Sr2Zn4Ge3Bi (P-4m2) by r2SCAN meta-GGA → interband ε2 (3 eV) 20, interband ε2 (5 eV) 6.2
rhombohedral Ca3SiO5 (R3m) by HSE06 hybrid DFT → calculated least direct gap 5.29 eV, calculated band gap with spin-orbit coupling 5.29 eV
Na2LaScTe4 (P2/m) by HSE06 hybrid DFT → calculated least direct gap 1.68 eV, calculated band gap with spin-orbit coupling 1.39 eV, calculated least direct gap with spin-orbit coupling 1.39 eV
TlCuPtCl6 (P312) by r2SCAN+rVV10 → volume 26.2 Å³ per atom
Hf3Zn3Al (Imm2) by r2SCAN meta-GGA → mean interband ε2 from 800 to 2500 nm 29
Ba2AmZrO6 (P4/mmm) by HSE06 hybrid DFT → calculated least direct gap 2.62 eV
Np2O2IBr (P4mm) by r2SCAN+rVV10 → sizes of spin moments (with spin-orbit coupling, Np) 3.21 μB, net spin moment (with spin-orbit coupling) 7.76 μB per formula unit
lukkulaisvaaraite (Ag2Pd14Te9) by r2SCAN meta-GGA → plasma frequency 2.26 eV, rms Fermi velocity 3.29 ×10⁵ m/s, resistivity times mean free path 33.8 ×10⁻¹⁶ Ω m², lowest plasma frequency 1.92 eV, highest plasma frequency 2.41 eV, resistivity times mean free path along best axis 30.0 ×10⁻¹⁶ Ω m²